Crystal, Space group, System, Method, Result
ZnN6, C2, +1% uniaxial strain along [100], DFT (r2SCAN), lattice constant a 11.07 Å; lattice constant b 5.601 Å; density 2.511 g/cm³; mean distance to the nearest neighbour 1.279 Å; longest distance from N to its first shell of neighbours 1.222 Å; mean transverse strain -0.377 %
Cd3HgO4, Pm-3m, -, hybrid DFT (HSE06), volume 13.4 Å³/atom
MoNi3, Pmmm, -, DFT (PBEsol), lowest optical phonon at the zone centre (negative if imaginary) 113.7 cm⁻¹; electrons' mean free path at 300 K 5.123 nm
Ti3Ir2NiAl3, P-62m, -, BLYP, volume 15.5 Å³/atom
MgPt2Al, I4/mmm, -, hybrid DFT (HSE06), energy of formation -1.09 eV/atom
Mn3Co4Zn, R-3m, -, DFT (r2SCAN), density of states within about 0.2 eV of the Fermi level 0.891 states/eV per atom; spin polarisation near the Fermi level -0.99 %; largest spin moment on one atom 3.186 μB
Bi2TiO5, Cmc21, -, DFT (PBEsol), energy of formation -1.97 eV/atom
Ga4BiSb3, P-43m, -, DFT (r2SCAN), calculated band gap 0.00 eV